1. initially clean amorphous Al2O3 after adsorption of 2.7 HF/nm², cell area 1.11 nm²: r2SCAN+rVV10 (remark: a rebuilt layer, which a real surface needn't reach; from a provisional projection; one patch of a glass that a learned potential made) average ICOHP of the intact Al–O back bonds before surface modification (lifted surface Al bonded to 1 added F) -5.96 eV, average ICOHP(Al–O) after modification over the back bonds that remain intact for a lifted surface Al bound to 1 added F -5.78 eV
2. InGaZnO4 (amorphous, initially bare) after O → S substitution at 6.0 nm⁻², cell area 1.16 nm²: r2SCAN+rVV10 (remark: a rebuilt layer, which a real surface needn't reach; from a provisional projection; one patch of a glass that a learned potential made) mean ICOHP in the starting surface of the gallium–oxygen back bonds that remain intact, surface Ga subsequently bonded to 1 added S -5.75 eV, ⟨ICOHP⟩ of intact Ga–O backbonds, after modification, surface Ga with 1 added S -5.89 eV
3. F-substituted hydroxylated β-Ga2O3(010) (8.7 OH/nm² replaced, out of 5.8 terminal and 5.8 bridging OH/nm²), cell area 1.37 nm²: r2SCAN+rVV10 (remark: a rebuilt layer, which a real surface needn't reach; from a provisional projection) mean ICOHP in the starting surface of the gallium–oxygen back bonds that remain intact, surface Ga subsequently bonded to 2 added F -4.82 eV, ⟨ICOHP⟩ of intact Ga–O backbonds, after modification, surface Ga with 2 added F -4.77 eV
4. α-quartz SiO2(0001) with 9.7 nm⁻² geminal silanols, after F substitution of 6.3 nm⁻² OH, cell area 1.44 nm²: r2SCAN+rVV10 (remark: from a provisional projection) mean ICOHP in the starting surface of the silicon–oxygen back bonds that remain intact, surface Si subsequently bonded to 1 added F -8.92 eV, ⟨ICOHP⟩ of intact Si–O backbonds, after modification, surface Si with 1 added F -9.06 eV